Simulation summary

When LiCd3Ti4Al4Ga4 (#42) is calculated with r²SCAN, the mean nearest-neighbour (NN) distance of lithium for a coordination number of 12 is 2.815 Å.

We ran r²SCAN on Au4Ag2LiCd2 (Cm) and found that its mean nearest-neighbour (NN) distance of lithium for a coordination number of 12 is 2.887 Å and its mean nearest-neighbour (NN) distance of cadmium for a coordination number of 12 is 2.944 Å.